Simulation summary

Task: estimate the r2SCAN+rVV10 result for Mg on the Sc site (site 2 of 2) in rhombohedral Sc$_{2}$PbHfO$_{6}$ [R3, rhombohedral] (1 in 8).
Answer: substitution energy 4.1 eV

Q: What does hybrid DFT (HSE06) give for a slab cut parallel to the (010) plane of Au$_{4}$AgSn (about 13 Å thick (on the ordered crystal's own axes))?
A: The E$_{vac}$ − E$_{F}$ is 4.7 eV.

Task: estimate the DFT-PBEsol result for P substituting for O in CaSnO3 [R-3] (1 in 24).
Answer: net magnetic moment of the simulation cell (spin only) 1 Bohr magnetons and largest single-site spin moment (m$_{max}$) 0.456 Bohr magnetons

Task: estimate the DFT (r2SCAN) result for Bi on the Hg site (site 2 of 3) in monoclinic Hg$_{3}$Zn$_{2}$Se$_{5}$ [Cm, monoclinic] (1 in 9).
Answer: unit cell dimension a 14.13 Å, b-axis lattice constant 4.189 Å, lattice parameter c 10.31 Å, average nearest-neighbor distance at the 4-coordinate dopant site 2.859 Å and relative change in volume per atom 1.700 %

Task: estimate the DFT (r2SCAN) result for the (10-10) surface of LaPdAg2In4 [R-3m] (4.0 Å film).
Answer: E$_{vac}$ − E$_{F}$ 3.9 eV

Q: What does r2SCAN+rVV10 give for a neutral Li interstitial defect in orthorhombic B$_{5}$N$_{4}$P [Imm2, orthorhombic] (70-atom cell, from the pure elements) (remark: doubtful: the cell isn't fully relaxed)?
A: The formation energy is 5.0 eV.

Q: What does HISS+SOC give for a trigonal Y$_{2}$Pt$_{4}$InGa(10$\bar{1}$0) slab [P$\bar{3}$m1, trigonal] (7.7 Å film) (remark: doubtful: it includes the strain energy of another functional's geometry)?
A: The E$_{surf}$ is 1.8 J/m2.

Q: What does MACE-MPA-0 (machine-learned potential) give for orthorhombic Ba$_{4}$Sn$_{11}$Ge [Imm2, orthorhombic]?
A: The average volume per atom is 32 Å³ per atom.